According to HSE06, D03 Cu3Al (remark: without LO-TO splitting) has a highest zone-center phonon of 281 cm⁻¹.
At the r2SCAN level, Zr2MoPd (No. 123) (constrained to the Ta2MoPd lattice) (remark: without LO-TO splitting) shows a highest zone-center phonon of 272 cm⁻¹.
According to HSE06, Ge5Si2C (No. 35) (at 16 GPa) (remark: without LO-TO splitting) has a highest zone-center phonon of 724 cm⁻¹.
At the PBEsol level, CoB (Pnma) (remark: without LO-TO splitting) shows a highest zone-center phonon of 721 cm⁻¹.
At the r2SCAN level, LaSb2O4I (No. 123) (remark: without LO-TO splitting) shows a highest zone-center phonon of 511 cm⁻¹.
According to r2SCAN, Cs2AuCuSe2 (C2/m) (remark: without LO-TO splitting) has a highest zone-center phonon of 307 cm⁻¹.
According to MACE-MPA-0 (machine-learned potential), SnPb2CGe2 (No. 119) (sheared by +5.4% between the [001] and [110] axes) (remark: without LO-TO splitting) has a highest zone-center phonon of 351 cm⁻¹.
At the r2SCAN level, Sr2PbO4 (No. 11) (at 4 GPa) (remark: without LO-TO splitting) shows a highest zone-center phonon of 668 cm⁻¹.
According to PBEsol, InGa2AsSb2 (P3m1) (-4.5% biaxial strain in the (10-10) plane) (remark: without LO-TO splitting) has a highest zone-center phonon of 231 cm⁻¹.
According to PBEsol, MgCd3STe3 (No. 38) (constrained to the MgZn3STe3 lattice) (remark: without LO-TO splitting) has a highest zone-center phonon of 352 cm⁻¹.
At the r2SCAN level, Ru3Pt2Ni (No. 123) ((100) plane strained biaxially by +0.75%) (remark: without LO-TO splitting) shows a highest zone-center phonon of 242 cm⁻¹.
At the HSE06 level, BaScSiF (P4/nmm) (remark: without LO-TO splitting) shows a highest zone-center phonon of 320 cm⁻¹.
According to HISS+SOC, HfRu3B (No. 221) (remark: without LO-TO splitting) has a highest zone-center phonon of 667 cm⁻¹.
At the PET-MAD-S 1.6 (machine-learned potential) level, CsInZrF6 (C2) (remark: without LO-TO splitting) shows a highest zone-center phonon of 564 cm⁻¹.
According to r2SCAN, La4Si3GeO14 (No. 6) (constrained to the Y4Si3GeO14 lattice) (remark: without LO-TO splitting) has a highest zone-center phonon of 1080 cm⁻¹.
According to PET-OMat-S (machine-learned potential), Rb2V2Br5Cl (No. 38) (remark: not the ground state; without LO-TO splitting) has a highest zone-center phonon of 286 cm⁻¹.